Computed values

## O4 Pb1 Si1 (space group I-4)
r²SCAN results
lowest optical phonon at the zone centre (negative if imaginary): 118.1 cm⁻¹

## ZrAgAl2 (space group P4/mmm)
PBEsol results
lowest optical phonon at the zone centre (negative if imaginary): 109.0 cm⁻¹

## Cu1 Mg4 Rh1 (space group I422), applied [110]–[001] shear of +6.75%
PET-OMat-S (machine-learned potential) results
lowest optical phonon at the zone centre (negative if imaginary): 108.0 cm⁻¹

## ordered Rb2Se0.5Te0.5 (space group R-3m)
PBEsol results
lowest optical phonon at the zone centre (negative if imaginary): 35.62 cm⁻¹
mean electronic relative permittivity: 3.479
long-wavelength refractive index (mean over directions): 1.865